Within DFT-HSE06, interstitial H in amorphous InGaZnO4 of low density (5.24 g/cm³) (mean over samples, Fermi level at the conduction band minimum, against ½H2) (remark: a learned potential made the glass; not checked against measurements) is found to have a defect formation energy at the lowest-energy site, q = +1 of -0.94 eV and a minimum E_form over sites (q = -1, non-hydride structures omitted at q = -1) of 0.36 eV.